formula; system; theory; remark; Δμ_⊥ per cell (initial surface → TS, outward positive) [e Å]; TS Hirshfeld charge (reacting O atom) [e]; TS Hirshfeld charge (reacting N atom) [e]
hydrogen-terminated silicon (110) with one Si-H bond per top-layer atom; etch step (*Si)(*SiH)2Si(OH) + H2O(g) + NH3(g) → (*SiH)2Si(OH)2 + *SiH + NH3(g) (H2O breaking the Si-Si back bond, with NH3 as the proton's relay), cell area 1.25 nm²; r²SCAN+rVV10; the saddle covers only a later part of the step; 0.37; -0.30; -0.14